First-principles data

Within CCSD(T)//ωB97X-D3(BJ), the gas-phase silylation Pt(CH3)2(CO)2 + Si2H6 → Pt(SiH3)(CH3)(CO)2 + SiH3CH3 (remark: not checked against measurements; a far lower saddle may exist; its basis overbinds saddles with such heavy atoms, so the barrier is probably too low) is found to have a transition-state enthalpy at 298 K (relative to the separated reactants, singlet path, step 1 of 2) of 86.8 kJ/mol.
the gas-phase oxidative addition RuCl2(CO)2 + CH4 → RuH(CH3)Cl2(CO)2 was studied in ωB97M-V//ωB97X-D3(BJ) (remark: this method missed its lab check on activation energies; a lower saddle may exist), where its transition-state enthalpy at 298 K (relative to the separated reactants, singlet path, step 2 of 2) equals 129.6 kJ/mol.
Within PBE0-D3(BJ)//ωB97X-D3(BJ), the gas-phase oxidative addition TaHCp2 + SiH4 → TaH2(SiH3)Cp2 (remark: the same calculation in ωB97M-V missed its lab check on activation energies; one step's saddle wasn't found in DFT; strong spin-orbit coupling is left out) is found to have a transition-state enthalpy at 298 K (relative to the separated reactants, triplet path, step 1 of 2) of 71.6 kJ/mol.
Within ωB97M-V//ωB97X-D3(BJ), the exchange reaction TiBr4(g) + Ga(CH3)3(g) → Ti(CH3)Br3(g) + Ga(CH3)2Br(g) (remark: not checked against measurements) is found to have a transition-state enthalpy at 298 K (relative to the separated reactants, singlet path, step 1 of 2) of 5.4 kJ/mol.
Within PW6B95-D3(BJ)//ωB97X-D3(BJ), the exchange reaction MoO2I2(g) + TiCl4(g) → MoO2ClI(g) + TiCl3I(g) (remark: not checked against measurements) is found to have a transition-state enthalpy at 298 K (relative to the separated reactants, singlet path, step 1 of 2) of 6.3 kJ/mol.
the exchange reaction ZrF4(g) + BCl3(g) → ZrClF3(g) + BCl2F(g) was studied in PW6B95-D3(BJ)//ωB97X-D3(BJ) (remark: not checked against measurements), where its transition-state enthalpy at 298 K (relative to the separated reactants, singlet path, step 1 of 2) equals -7.5 kJ/mol.
the exchange reaction Pt(CH2CHCH2)2(g) + BH3(g) → PtH(CH2CHCH2)(g) + BH2CH2CHCH2(g) was studied in PW6B95-D3(BJ)//ωB97X-D3(BJ) (remark: not checked against measurements), where its transition-state enthalpy at 298 K (relative to the separated reactants, singlet path, step 1 of 2) equals 2.1 kJ/mol.
the gas-phase ligand exchange MoO2Br2 + TiCl4 → MoO2BrCl + TiBrCl3 was studied in ωB97M-V//ωB97X-D3(BJ) (remark: not checked against measurements; a lower saddle may exist), where its transition-state enthalpy at 298 K (relative to the separated reactants, singlet path, step 1 of 2) equals 27.3 kJ/mol.
Within r²SCAN-D4//ωB97X-D3(BJ), the gas-phase ligand exchange Ir(acac)(cod) + AlCl3 → Ir(cod)Cl + Al(acac)Cl2 (acac: acetylacetonate, cod: 1,5-cyclooctadiene) (remark: not checked against measurements; a lower saddle may exist) is found to have a transition-state enthalpy at 298 K (relative to the separated reactants, singlet path, step 1 of 2) of -13.4 kJ/mol.
Within PW6B95-D3(BJ)//ωB97X-D3(BJ), the gas-phase oxidative addition W(CO)5 + HBr → WHBr(CO)5 (remark: the same calculation in ωB97M-V missed its lab check on activation energies; part of the path wasn't followed, so the barrier may be higher) is found to have a transition-state enthalpy at 298 K (relative to the separated reactants, singlet path, step 1 of 2) of -53.8 kJ/mol.
the exchange reaction RuHF4(g) + BH3(g) → RuH2F3(g) + BH2F(g) was studied in r²SCAN-D4//ωB97X-D3(BJ) (ωB97X-V for some structures) (remark: not checked against measurements; a lower saddle may exist), where its transition-state enthalpy at 298 K (relative to the separated reactants, quartet path, step 2 of 2) equals -29.3 kJ/mol.